Simulation summary

| formula | space group | system | theory | remark | result |
|---|---|---|---|---|---|
| Hf2CuGa2 | P4/mbm | (100) surface, 6.3 Å film | PBEsol | - | work function 3.88 eV |
| Fe6CoNi3 | #99 | - | PBEsol+DMFT | - | largest lasting moment of a d shell in the paramagnet 2.190 μB; largest instantaneous moment of a d shell 2.562 μB |
| MgHg4S3Se2 | F222 | - | HSE06 | - | calculated band gap 0.82 eV |
| Zn4S3Te | P-4m2 | neutral Te-on-S antisite (site 2 of 2), 32-atom cell, from the pure elements | HSE06 | doubtful: it includes the strain energy of another functional's geometry | defect formation energy 1.33 eV |
| BaLaPd2Sb2 | #164 | - | MVS | doubtful | density of states within about 0.4 eV of the Fermi level 0.326 states/eV per atom |
| Ta3W2Mo | P3m1 | (11-20) surface, 6.8 Å film | PBEsol | doubtful | density of states within about 0.2 eV of the Fermi level 0.980 states/eV per atom |
| CrSbS3 | #62 | (001) surface plane, 18.8 Å slab | mBEEF | - | ionization energy 5.69 eV |
| Fe2Rh8Zn2SnPb3 | I4/mmm | - | PBEsol | - | density 12.28 g/cm³; mean distance to the nearest neighbour 2.703 Å; lattice constant a 5.942 Å; lattice constant c 13.83 Å; mean distance from Pb to its 12 nearest neighbours 2.810 Å; mean distance from Sn to its 12 nearest neighbours 2.786 Å |
| HfIn2 | - | slab cut parallel to the (001) plane, ≈13 Å thick, In → Al substitution at the outermost In sites | PBEsol | - | density of states within about 0.2 eV of the Fermi level 0.418 states/eV per atom |
| Mo2S2SeTe | P-6m2 | neutral Se vacancy, 36-atom cell, from the pure elements | r2SCAN+rVV10 | - | defect formation energy 3.17 eV |
| Co2NiAg | #123 | Al_Ni center, 1/8 substitution | vdW-DF2 | doubtful: it includes the strain energy of another functional's geometry | substitution energy -1.05 eV |
| ZrTiMoIr | #216 | neutral H_i center, pure-element reservoirs, 32-atom supercell | MS-B86bl | doubtful: it includes the strain energy of another functional's geometry | defect formation energy 0.09 eV |
| BaHfWN4 | #11 | (110) surface plane, 7.9 Å slab | TPSS | doubtful: it includes the strain energy of another functional's geometry | surface energy 0.80 J/m2 |
| Bi2OS2 | P4/nmm | Te substituting for S (4-fold site), 12.5% Te | HSE06+D3 | - | lattice constant a 3.947 Å; lattice constant c 14.71 Å; mean distance from the doped site to its 4 nearest neighbours 3.020 Å; change in volume per atom 6.315 % |
| NbPtCu | #187 | (11-20) surface plane, 6.5 Å slab | PBEsol | - | work function 4.87 eV |
| Au6Zn8Sn | R-3 | - | PBEsol | - | density of states within about 0.4 eV of the Fermi level 0.259 states/eV per atom |
| LaCrOSe2 | #12 | - | PBEsol | - | net moment 0.60 μB/atom |
| Pt7Cu5 | #5 | Ga_Pt center (site 3 of 5), 1/21 substitution | PBEsol | - | substitution energy -1.24 eV |
| Ti3CrCuTe8 | #160 | - | AM05 | doubtful: it includes the strain energy of another functional's geometry | energy of mixing from Ti4CuTe8 and Cr4CuTe8 in the F-43m structure -0.251 meV/atom |
| Zr2Co3Al | #194 | (10-10) surface plane, 13.1 Å slab | LDA | - | work function 4.02 eV |
| Hf3Zr2CN4 | I4/mmm | - | PET-OMAD-S (machine-learned potential) | - | volume 11.7 Å³/atom |
| Gd2Au2Sn | #127 | (100) surface plane, 3.9 Å slab | r²SCAN | - | work function 3.84 eV |
| CaIrCoSi2 | #119 | neutral V_Si center, pure-element reservoirs, 25-atom supercell | LDA | doubtful: it includes the strain energy of another functional's geometry | defect formation energy 3.97 eV |
| CoPtSe4 | P2/m | - | r²SCAN | doubtful: it includes the strain energy of another functional's geometry | energy of formation -0.37 eV/atom |
| TiRu2Ge | - | (110) film, about 8 Å thick, with Sn for the outermost Ge | r²SCAN | - | density of states within about 0.2 eV of the Fermi level 0.508 states/eV per atom |
| CrRh3 | Pm-3m | Pt substituting for Rh, 16.7% Pt | AM05 | - | density of states within about 0.4 eV of the Fermi level 0.991 states/eV per atom; spin polarisation near the Fermi level 39.17 %; net spin moment of the cell 2.799 μB; largest spin moment on one atom 1.859 μB |
| ordered MoReS2.5Te0.5Se | #6 | - | HSE06+D3(BJ) | - | density of states within about 0.4 eV of the Fermi level 0.309 states/eV per atom; energy of mixing from Mo2Re2S5Te3 and Mo2Re2S5Se3 in the Pm structure 12.77 meV/atom |
| RbMgAgTe2 | #119 | (100) surface plane, 9.0 Å slab | HISS+SOC | doubtful: it includes the strain energy of another functional's geometry | surface energy 0.34 J/m2 |
| Ir2CoAl | - | (11-20) film, about 8 Å thick | PBEsol | - | lattice constant a 4.694 Å; lattice constant b 8.232 Å; mean distance to the nearest neighbour 2.455 Å; height between the outermost atoms 7.035 Å |
| Pd5Ag2 | #15 | (110) surface plane, 9.0 Å slab | vdW-DF3-opt1 | - | density of states within about 0.2 eV of the Fermi level 1.481 states/eV per atom |
| V3W3Cr2 | Immm | (010) surface, 10.7 Å film | HSE06 | - | density of states within about 0.2 eV of the Fermi level 0.555 states/eV per atom |
| LaCuCoP2 | I-4m2 | (100) surface, 7.9 Å film | HSE06 | - | density of states within about 0.2 eV of the Fermi level 0.324 states/eV per atom |